Compound; Symmetry; System; Functional; Remark; Result
Hf2CoNi3Si4; P-4m2, No. 115; neutral V_Hf defect, cell size N_atoms = 40; r²SCAN+rVV10; -; "N(E) within ~0.4 eV of E_F 0.506 states/eV per atom; degree of spin polarisation around E_F 3.88 %; M_tot per cell 4.424 μB; highest spin magnetic moment among all atomic sites 0.917 μB"
La2Pd4GeAs3; P-4m2, No. 115; neutral V_Pd defect (site 3 of 3), cell size N_atoms = 30; DFT (r2SCAN); -; N(E) within ~0.4 eV of E_F 0.447 states/eV per atom
Hf2As; P4/nmm, No. 129; -; MS-B86bl; doubtful; N(E) within ~0.4 eV of E_F 0.514 states/eV per atom
Au12CuIn3; P4/mmm, No. 123; -; r²SCAN+rVV10; -; N(E) within ~0.4 eV of E_F 0.305 states/eV per atom
Sc4RhPdGa2; R-3m, No. 166; neutral V_Rh defect, cell size N_atoms = 32; DFT-PBEsol; -; N(E) within ~0.4 eV of E_F 0.670 states/eV per atom
Ta4V3; P6/mmm, No. 191; neutral Vac_Ta defect (15-fold site), cell size N_atoms = 28; DFT (r2SCAN); -; N(E) within ~0.4 eV of E_F 1.046 states/eV per atom
UWB4; Cmmm, No. 65; Zr_U defect, 1 of 4 replaced; DFT (LDA); -; "N(E) within ~0.4 eV of E_F 0.699 states/eV per atom; highest spin magnetic moment among all atomic sites 0.000 μB"
Mg4IrZn; I4/mcm, No. 140; Co_Ir defect, 1 of 8 replaced; hybrid DFT (HSE06); -; N(E) within ~0.4 eV of E_F 0.357 states/eV per atom
Hf2RuRh; Fm-3m, No. 225; neutral V_Ru defect, cell size N_atoms = 32; hybrid DFT (HSE06); -; N(E) within ~0.4 eV of E_F 0.598 states/eV per atom
CuNiIrS4; Imma, No. 74; -; vdW-DF-C09; -; N(E) within ~0.4 eV of E_F 0.513 states/eV per atom
MgLaPd2Zn; I-4m2, No. 119; neutral Mg_Zn defect, cell size N_atoms = 25; DFT (r2SCAN); -; N(E) within ~0.4 eV of E_F 0.472 states/eV per atom
Y2Ni4CuP3; P-4m2; -; HSE12s; -; N(E) within ~0.4 eV of E_F 0.308 states/eV per atom